DFT results

- FeSi-type RuSi: r2SCAN temperature coefficient of the valence band edge at 300 K (fixed lattice) 0.02 meV/K, shift of the valence band top due to zero-point vibrations in a fixed cell 12 meV, phonon-induced shift of the valence band top at T = 300 K in a fixed cell 16 meV